DFT results

## trigonal Ge₃Si₂C (P3m1, trigonal), arsenic replacing germanium (next to 3 Ge and 1 Si), sublattice concentration 1/12
GGA-PBE results
remark: doubtful: it includes the strain energy of another functional's geometry
substitution energy: 0.08 eV

## PbSiGe2 (P-4m2), Sb substituting for Si, 1 in 8
GGA-PBE results
remark: doubtful: it includes the strain energy of another functional's geometry
substitution energy: 0.18 eV

## monoclinic ordered Hf₀.₂Zr₀.₄Ti₀.₄N (Cm, monoclinic), oxygen replacing nitrogen (next to 1 Hf, 1 Ti and 4 Zr), sublattice concentration 1/15
MACE-MPA-0 (machine-learned potential) results
substitution energy: -1.64 eV

## orthorhombic ordered Hf₀.₂₅Zr₀.₂₅Ti₀.₅O₂ (Pmm2, orthorhombic), fluorine replacing oxygen (site 4 of 8), sublattice concentration 1/16
r²SCAN results
remark: doubtful: it includes the strain energy of another functional's geometry
substitution energy: 0.20 eV

## MgZnO2 (P4/mmm), In substituting for Zn, under +3% of biaxial strain in the (001) plane, 1 in 8
GGA-PBE results
substitution energy: 1.44 eV

## trigonal SnSi₅Ge₆ (P3m1, trigonal), gallium replacing silicon (site 3 of 5), sublattice concentration 1/15
r²SCAN results
remark: doubtful: it includes the strain energy of another functional's geometry
substitution energy: -0.21 eV

## trigonal HfNbS₄ (P3̄m1, trigonal), scandium replacing hafnium, sublattice concentration 1/4
r2SCAN+D3(BJ) results
substitution energy: 0.44 eV

## monoclinic ordered In₀.₇₅Ga₀.₂₅P₀.₁₂₅As₀.₈₇₅ (Pm, monoclinic), silicon replacing gallium (next to 3 As and 1 P), sublattice concentration 1/4
MACE-MPA-0 (machine-learned potential) results
substitution energy: 1.02 eV